DFT results

compound; space group; system; functional; remark; result
orthorhombic CaTe; Pmmn; -; DFT-PBEsol; without LO-TO splitting; highest-frequency Γ mode without LO–TO splitting 226 cm-1
PtAu5; C2/m; at 12 GPa; EAM (force field); without LO-TO splitting; highest-frequency Γ mode without LO–TO splitting 159 cm-1
CoNiAg4; P4/mmm; on the lattice of CoNiCu4; DFT (LDA); -; "density of states N(E) averaged over approximately EF ± 0.2 eV 0.660 states/eV per atom; spin polarization near the Fermi level -45.71 %; largest local spin magnetic moment μ_spin 1.295 Bohr magnetons"
tetragonal ordered Zr0.5Ti2.5WZn2; I4/mmm; -; r2SCAN+D3(BJ); -; density of states N(E) averaged over approximately EF ± 0.4 eV 0.818 states/eV per atom